DFT (r2SCAN) run on FeAlF₆ in P-31c, neutral aluminum self-interstitial, periodic cell with 48 atoms finished: net magnetic moment of the simulation cell (spin only) = 27 Bohr magnetons, largest local spin magnetic moment μ_spin = 4.071 Bohr magnetons
DFT (PBEsol) run on Co₄NiCu in R3, neutral carbon interstitial defect, periodic cell with 24 atoms (remark: doubtful) finished: net magnetic moment of the simulation cell (spin only) = 26.17 Bohr magnetons
DFT (r2SCAN) run on LaTaN₂O in P2₁/m, carbon incorporated on the nitrogen sublattice (4-fold site), substitution level 1/12 finished: net magnetic moment of the simulation cell (spin only) = 1 Bohr magnetons, largest local spin magnetic moment μ_spin = 0.475 Bohr magnetons
DFT-LDA run on NbSe2IBr in P-1, Te substituting for I, 1 in 6 finished: net magnetic moment of the simulation cell (spin only) = 0.997 Bohr magnetons, largest local spin magnetic moment μ_spin = 0.221 Bohr magnetons
optB86b-vdW+SOC run on Rb3CrH6 in Fm-3m, neutral Rb vacancy (12-fold site), 40-atom cell finished: net magnetic moment of the simulation cell (spin only) = 11 Bohr magnetons, largest local spin magnetic moment μ_spin = 2.736 Bohr magnetons, magnitude of the largest atomic orbital magnetic moment = 0.103 Bohr magnetons
hybrid DFT (HSE06) run on CuInGa₄O₈ in F-43m, neutral indium antisite on the gallium site, periodic cell with 28 atoms finished: net magnetic moment of the simulation cell (spin only) = 0.000 Bohr magnetons, largest local spin magnetic moment μ_spin = 0.000 Bohr magnetons
TASK run on KSrRhH₆ in F-43m, neutral hydrogen self-interstitial, periodic cell with 36 atoms finished: net magnetic moment of the simulation cell (spin only) = 1 Bohr magnetons, largest local spin magnetic moment μ_spin = 0.347 Bohr magnetons
r2SCAN+D3(BJ)-ATM run on cubic antiperovskite Ca₃SnO, bismuth incorporated on the tin sublattice, substitution level 1/8 (remark: doubtful) finished: net magnetic moment of the simulation cell (spin only) = 0.400 Bohr magnetons, largest local spin magnetic moment μ_spin = 0.007 Bohr magnetons
DFT (r2SCAN) run on MgIn₂VO₆ in R3, neutral indium vacancy defect (site 2 of 2), periodic cell with 40 atoms finished: net magnetic moment of the simulation cell (spin only) = 1 Bohr magnetons, largest local spin magnetic moment μ_spin = 0.803 Bohr magnetons
DFT (r2SCAN) run on GeSi5C5Sn in P3, B substituting for C (site 2 of 3), 1 in 30 (remark: doubtful: the moment doesn't fit the electron count, so bands are partly filled on this k-mesh) finished: net magnetic moment of the simulation cell (spin only) = 0.556 Bohr magnetons, largest local spin magnetic moment μ_spin = 0.084 Bohr magnetons
optB88-vdW run on InVO₄-I, germanium incorporated on the indium sublattice (site 2 of 2), substitution level 1/4 finished: net magnetic moment of the simulation cell (spin only) = 0.999 Bohr magnetons, largest local spin magnetic moment μ_spin = 0.338 Bohr magnetons
rev-vdW-DF2 run on Sb₂STe₂ in Cm, bromine incorporated on the sulfur sublattice (3-fold site), substitution level 1/6 (remark: doubtful) finished: net magnetic moment of the simulation cell (spin only) = 0.309 Bohr magnetons, largest local spin magnetic moment μ_spin = 0.024 Bohr magnetons
DFT (PBEsol) run on Cd₅HgTe₆ in R3, neutral cadmium vacancy defect (site 2 of 3), periodic cell with 24 atoms (remark: doubtful: the moment doesn't fit the electron count, so bands are partly filled on this k-mesh) finished: net magnetic moment of the simulation cell (spin only) = 0.944 Bohr magnetons, largest local spin magnetic moment μ_spin = 0.110 Bohr magnetons
hybrid DFT (HSE06) run on D03-ordered Fe₃Al, neutral hydrogen interstitial defect, periodic cell with 32 atoms finished: net magnetic moment of the simulation cell (spin only) = 65.62 Bohr magnetons, largest local spin magnetic moment μ_spin = 3.042 Bohr magnetons
MS1 run on Ag₂FeSnS₄ in Fmm2, bismuth incorporated on the tin sublattice, substitution level 1/4 (remark: doubtful) finished: net magnetic moment of the simulation cell (spin only) = 0.337 Bohr magnetons, largest local spin magnetic moment μ_spin = 3.296 Bohr magnetons
DFT (PBEsol) run on GdH₂O₂Cl in P2₁/m, neutral gadolinium vacancy defect, periodic cell with 24 atoms finished: net magnetic moment of the simulation cell (spin only) = 22 Bohr magnetons, largest local spin magnetic moment μ_spin = 6.869 Bohr magnetons
DFT (r2SCAN) run on KNaTiF₆ in P312, neutral potassium self-interstitial, periodic cell with 27 atoms finished: net magnetic moment of the simulation cell (spin only) = 1 Bohr magnetons, largest local spin magnetic moment μ_spin = 0.270 Bohr magnetons
DFT (r2SCAN) run on Mg₃HgS₄ in Cmmm, neutral mercury vacancy defect, periodic cell with 32 atoms (remark: doubtful: the moment doesn't fit the electron count, so bands are partly filled on this k-mesh) finished: net magnetic moment of the simulation cell (spin only) = 0.544 Bohr magnetons, largest local spin magnetic moment μ_spin = 0.053 Bohr magnetons
DFT (PBEsol) run on akimotoite (MgSiO₃), iridium incorporated on the silicon sublattice, substitution level 1/14 finished: net magnetic moment of the simulation cell (spin only) = 1 Bohr magnetons, largest local spin magnetic moment μ_spin = 0.511 Bohr magnetons
LDA (VWN) run on pyrite PtN₂, manganese incorporated on the platinum sublattice, 25% Mn doping finished: net magnetic moment of the simulation cell (spin only) = 3 Bohr magnetons, largest local spin magnetic moment μ_spin = 2.844 Bohr magnetons
hybrid DFT (HSE06) run on CaAl₂O₄ in P2₁/m, beryllium incorporated on the aluminum sublattice (site 2 of 2), substitution level 1/8 (remark: doubtful) finished: net magnetic moment of the simulation cell (spin only) = 1 Bohr magnetons
DFT (r2SCAN) run on delafossite CuGaO₂, palladium incorporated on the copper sublattice, 14.3% Pd doping (remark: doubtful: the moment doesn't fit the electron count, so bands are partly filled on this k-mesh) finished: net magnetic moment of the simulation cell (spin only) = 0.852 Bohr magnetons, largest local spin magnetic moment μ_spin = 0.307 Bohr magnetons
DFT (PBEsol) run on InGaZnO₄ in R3m, gold incorporated on the zinc sublattice, substitution level 1/4 finished: net magnetic moment of the simulation cell (spin only) = 0.969 Bohr magnetons, largest local spin magnetic moment μ_spin = 0.420 Bohr magnetons
DFT (PBEsol) run on Mg₂RuH₆ in Fm-3m, neutral hydrogen vacancy defect, periodic cell with 72 atoms finished: net magnetic moment of the simulation cell (spin only) = 1 Bohr magnetons, largest local spin magnetic moment μ_spin = 0.129 Bohr magnetons
DFT (PBEsol) run on NiSeO₄ in Cmcm, niobium incorporated on the selenium sublattice, substitution level 1/6 finished: net magnetic moment of the simulation cell (spin only) = 11.07 Bohr magnetons, largest local spin magnetic moment μ_spin = 1.521 Bohr magnetons
r2SCAN+rVV10 run on In6Ga2PtO8 in Fm-3m, Zn substituting for Ga, 1 in 4 finished: net magnetic moment of the simulation cell (spin only) = 1 Bohr magnetons, largest local spin magnetic moment μ_spin = 0.037 Bohr magnetons
DFT (r2SCAN) run on thortveitite-type Sc2Ge2O7 in C2/m, Co substituting for Ge, 1 in 8 finished: net magnetic moment of the simulation cell (spin only) = 5 Bohr magnetons, largest local spin magnetic moment μ_spin = 3.092 Bohr magnetons
PBEsol+D3(BJ)+U run on Zn3S2Se in P3m1, Bi substituting for Se, 1 in 4 (remark: doubtful: the moment doesn't fit the electron count, so bands are partly filled on this k-mesh) finished: net magnetic moment of the simulation cell (spin only) = 0.553 Bohr magnetons, largest local spin magnetic moment μ_spin = 0.169 Bohr magnetons
DFT (r2SCAN) run on 3R-LaCuO₂, tungsten incorporated on the copper sublattice, substitution level 1/8 finished: net magnetic moment of the simulation cell (spin only) = 1 Bohr magnetons
AK13 run on stannite Cu₂HgSiTe₄, iridium incorporated on the copper sublattice, substitution level 1/8 (remark: doubtful: the moment doesn't fit the electron count, so bands are partly filled on this k-mesh) finished: net magnetic moment of the simulation cell (spin only) = 1.335 Bohr magnetons, largest local spin magnetic moment μ_spin = 0.620 Bohr magnetons
DFT (PBEsol) run on TlHgInCl₆ in P312, neutral chlorine self-interstitial, periodic cell with 27 atoms finished: net magnetic moment of the simulation cell (spin only) = 1 Bohr magnetons, largest local spin magnetic moment μ_spin = 0.280 Bohr magnetons
r2SCAN+D3(BJ)-ATM run on Ga₅AlN₄P₂ in R3, neutral phosphorus vacancy defect (next to 1 Al and 3 Ga), periodic cell with 24 atoms (remark: doubtful) finished: net magnetic moment of the simulation cell (spin only) = 0.440 Bohr magnetons, largest local spin magnetic moment μ_spin = 0.036 Bohr magnetons